Simulation summary

Compound & Space group & Case & Theory & Remark & Surface energy σ [J/m2] \\
\hline
CrGe2 & Pnma & (001) surface, 16.3 Å film & PBEsol & - & 2.1 \\
NbW & Cmmm & (010)-oriented surface, thickness t = 11.3 Å & r²SCAN+rVV10 & - & 3.1 \\
IrBi2 & C2/m & (110)-oriented surface, thickness t = 7.8 Å & TM & doubtful: it includes the strain energy of another functional's geometry & 1.1 \\
CsScCdBr6 & P312 & (11-20)-oriented surface, thickness t = 7.0 Å & HSE06 & doubtful: it includes the strain energy of another functional's geometry & 0.1 \\
Cr2Al3 & P4132 & (001)-oriented surface, thickness t = 6.5 Å & SevenNet-0 (machine-learned potential) & - & 1.8 \\
Ba2MgAu6Si & R-3m & (11-20) surface, 10.1 Å film & r2SCAN & - & 0.7 \\
In4PSb3 & R3m & (11-20)-oriented surface, thickness t = 11.2 Å & PET-OMAD-S (machine-learned potential) & - & 0.4 \\
TiNiGe2 & P4/nmm & (101)-oriented surface, thickness t = 10.1 Å & PBEsol & - & 1.7 \\
MgIr2O6 & P42/mnm & (001) surface, 18.5 Å film & HSE06 & doubtful: it includes the strain energy of another functional's geometry & 2.1 \\
CsLiTlBi & R3m & (11-20)-oriented surface, thickness t = 7.3 Å & HSE06 & - & 0.3 \\
Cs2OsO2Cl4 & I4/mmm & (100)-oriented surface, thickness t = 7.2 Å & PBEsol & - & 0.1 \\
Ba2LaAg6 & P6/mmm & (10-10) surface, 21.6 Å film & r²SCAN+SOC & doubtful: it includes the strain energy of another functional's geometry & 0.7 \\
Cu2HgGeSe2Te2 & Fmm2 & (110) surface, 6.0 Å film & r2SCAN & - & 0.5 \\
InCdTiCl6 & P312 & (11-20)-oriented surface, thickness t = 9.9 Å & r2SCAN & - & 0.2 \\
Ba2Bi & I4/mmm & (100)-oriented surface, thickness t = 7.8 Å & PBEsol & - & 0.5 \\
TaNbO5 & P21/m & (010) surface, 5.7 Å film & PBEsol & - & 0.7 \\
CoPt2Ni3 & P-3m1 & (10-10)-oriented surface, thickness t = 4.6 Å & HSE12s & doubtful: it includes the strain energy of another functional's geometry & 1.6 \\
Pt2Ni3Al5 & P4/mmm & (101)-oriented surface, thickness t = 5.8 Å & r²SCAN+rVV10 & - & 2.3 \\
Ta3W2C5 & Immm & (001)-oriented surface, thickness t = 15.5 Å & BEEF-vdW & doubtful: it includes the strain energy of another functional's geometry & 2.5 \\
YbPdZn & Pnma & (001)-oriented surface, thickness t = 3.9 Å & PBEsol & - & 1.2 \\
LaPdGa2Si & Imm2 & (100)-oriented surface, thickness t = 12.5 Å & PET-MAD-S 1.6 (machine-learned potential) & - & 1.1 \\
Ba2PdSe & R-3m & (11-20)-oriented surface, thickness t = 4.6 Å & mBEEF & doubtful: it includes the strain energy of another functional's geometry & 0.4 \\
Au3In4Sn2 & I-4m2 & (100)-oriented surface, thickness t = 9.3 Å & PBEsol+D3(BJ) & doubtful: it includes the strain energy of another functional's geometry & 1.1 \\
RuZn2Si & P63/mmc & (10-10)-oriented surface, thickness t = 10.3 Å & r²SCAN+SOC & - & 2.0 \\